Simulation summary

[PBE] In5PAs2Sb2 (11-20) surface (R3m, rhombohedral), 4.5 Å slab: surface energy σ = 0.31 J m-2